Calculations on monoclinic MgRh4Zn5 in C2/m with r2SCAN meta-GGA yield a reflectance (450 nm) of 53 %, a reflectance (550 nm) of 59 %, a reflectance (633 nm) of 59 % and a reflectance (650 nm) of 59 %.

Calculations on hexagonal Sc6Hf2Zr in P-6m2 with r2SCAN meta-GGA yield a computed band gap of 0.00 eV.

With r2SCAN meta-GGA, we obtain for Y3Ag2Al4 in C2/m a shear modulus of 51.9 GPa, a Young's modulus of 128 GPa, a Poisson ratio of 0.23, a density of 5.06 g/cm³, a hydrostatic bulk modulus of 77.1 GPa and a universal anisotropy index of 0.24.

Calculations on rhombohedral KNa2PrCl6 in R3 with r²SCAN+rVV10 shifted to the HSE06 gap yield a refractive index at 589 nm (across c) of 1.66 and a refractive index at 589 nm (along c) of 1.65.

With r2SCAN meta-GGA, we obtain for tetragonal Rh2VAl in I4/mmm an interband ε2 (0.5 eV) of 33, an interband ε2 (0.75 eV) of 36, an interband ε2 (1 eV) of 30, an interband ε2 (1.25 eV) of 22, an interband ε2 (1.5 eV) of 20 and an interband ε2 (2 eV) of 30.

Calculations on monoclinic BaAg2NiF6 in P21/c with r²SCAN+U yield a bulk over shear modulus of 5.62, a longitudinal sound speed of 3.78 km/s, a transverse sound speed of 1.43 km/s, a mean sound speed of 1.63 km/s, a Debye temperature of 195 K and a minimum lattice thermal conductivity of 0.60 W/(m K).

Calculations on hexagonal Mg2Ni12P7 in P-6 with r2SCAN meta-GGA yield a width of hyperbolic range of 0.00 eV and a mean interband ε2 from 800 to 2500 nm of 37.

Calculations on rhombohedral Sc4RhCu2Al in R-3m with r2SCAN meta-GGA yield an elastic constant (C11) of 161 GPa, an elastic constant (C12) of 83.7 GPa, an elastic constant (C13) of 57.7 GPa, an elastic constant (C33) of 190 GPa, an elastic constant (C44) of 43.2 GPa and an elastic constant (C14) of -10.0 GPa.

In the lab, VFe (Pm-3m) shows a saturation moment per atom of 0.49 μB (CuZn type, 0 K, ordered state). With r²SCAN + SOC, we obtain for VFe in Pm-3m a spin magnetisation of 0.37 T.

Calculations on rhombohedral La3GdHf4O14 in R-3m with HSE06 hybrid DFT yield a computed band gap of 5.69 eV.

Calculations on tetragonal Ba2PdAg3Sn4 in P-4m2 with r2SCAN meta-GGA yield an absorption of a small sphere in water (400 to 700 nm) of 27 μm²/μm³ and an absorption of a small sphere in water (700 to 1350 nm) of 5.9 μm²/μm³.

Calculations on recoil-free γ-ray resonance absorption by gadolinium-155 in orthorhombic GdZnInTe3 in Cmcm with r²SCAN+rVV10 yield an isomer shift against a source in SmPd3 (Gd) of 0.54 mm/s, a quadrupole coupling (Gd) of 1.97 mm/s, a field gradient Vzz (Gd) of 4.47 ×10²¹ V/m² and a field gradient's asymmetry (Gd) of 0.51.